DFT results

We ran PBEsol on the band of the O-H stretch of hydrogen-bonded OH bonded to two Hf (the lower in wavenumber of 2 such; one mode per cell) at the reacting site after the step O-H* + MoF6 → O-MoF5* + HF on hydroxylated monoclinic HfO₂(1̄11) slab carrying 2.3 bridging and 2.3 terminal OH groups per square nanometer (1.3 nm² supercell) (remark: such values missed their lab check in r2SCAN+rVV10; other bonds also changed, which the equation doesn't show; the product may have lower forms) and found that its wave number (harmonic) is 2676 cm-1.